PBEsol gives a freestanding sheet of WMoSe<sub>3</sub>Te (+0.75% uniaxial strain along a shortest lattice vector) (remark: doubtful) a valence band maximum below the vacuum level of 5.34 eV.
PW91 gives a freestanding sheet of CrI<sub>3</sub> a valence band maximum below the vacuum level of 5.86 eV.
PBEsol gives a freestanding sheet of GeInSbTe<sub>4</sub> (remark: doubtful) a valence band maximum below the vacuum level of 4.97 eV.
HSE06 gives a freestanding sheet of WSeTe a valence band maximum below the vacuum level of 5.14 eV.
revPBE predicts that a sheet of WS2 (+3% biaxial strain in its plane) has a valence band maximum below the vacuum level of 5.44 eV.
LDA gives a freestanding sheet of WMoSe<sub>4</sub> a valence band maximum below the vacuum level of 5.48 eV.
PBE gives a freestanding sheet of As<sub>2</sub>SeTe<sub>2</sub> a valence band maximum below the vacuum level of 4.68 eV.
HSE06 predicts that a sheet of Sn4S5Se3 (remark: doubtful) has a valence band maximum below the vacuum level of 6.63 eV.
LDA predicts that a sheet of GaSbSeTe2 (remark: doubtful) has a valence band maximum below the vacuum level of 5.25 eV.
revPBE+D3(BJ) gives a freestanding sheet of AuCl (on the lattice of AuBr) a valence band maximum below the vacuum level of 5.68 eV.
AM05 predicts that a freestanding sheet of TiSe<sub>2</sub> (on the lattice of SnSe2) has a valence band maximum below the vacuum level of 5.73 eV.
PBEsol predicts that a freestanding sheet of WSSe (+2% biaxial strain in its plane) (remark: doubtful) has a valence band maximum below the vacuum level of 5.80 eV.
revTPSS gives a freestanding sheet of PbBi<sub>2</sub>Te<sub>4</sub> a valence band maximum below the vacuum level of 5.48 eV.
r²SCAN predicts that a freestanding sheet of Mo<sub>2</sub>SSe<sub>3</sub> (-1.6% biaxial strain in its plane) (remark: doubtful) has a valence band maximum below the vacuum level of 5.78 eV.
LDA predicts that a freestanding sheet of ZrSnS<sub>4</sub> (+1% uniaxial strain in its plane, at right angles to a shortest lattice vector) has a valence band maximum below the vacuum level of 6.63 eV.
revPBE predicts that a freestanding sheet of Ti<sub>2</sub>S<sub>3</sub>Se (+2% uniaxial strain along a shortest lattice vector) has a valence band maximum below the vacuum level of 6.25 eV.
PBE gives a freestanding sheet of Ge<sub>2</sub>SSe (+2% biaxial strain in its plane) a valence band maximum below the vacuum level of 5.01 eV.
PW91 predicts that a free-standing 2D crystal of ordered Mg₀.₅Cd₀.₅Cl₂ (same cell size and shape as MgZnCl₄) has a valence band maximum below the vacuum level of 7.87 eV.
PBE gives a freestanding sheet of TlGaSSe (remark: doubtful) a valence band maximum below the vacuum level of 5.78 eV.
r²SCAN gives a sheet of Sb2Te3 (+0.5% biaxial strain in its plane) a valence band maximum below the vacuum level of 5.03 eV.
r²SCAN gives a freestanding sheet of MgAl<sub>2</sub>H<sub>8</sub> (+1% biaxial strain in its plane) a valence band maximum below the vacuum level of 8.16 eV.
PBEsol predicts that a freestanding sheet of TaNbSe<sub>2</sub>S<sub>2</sub>I<sub>4</sub> (+3% uniaxial strain in its plane, at right angles to a shortest lattice vector) has a valence band maximum below the vacuum level of 5.12 eV.
PBEsol0 predicts that a sheet of Bi4SeS5 (remark: doubtful) has a valence band maximum below the vacuum level of 7.33 eV.
HSE06@PBE gives a sheet of In4TeSeS2 (-2% uniaxial strain in its plane, at right angles to a shortest lattice vector) (remark: doubtful) a valence band maximum below the vacuum level of 6.36 eV.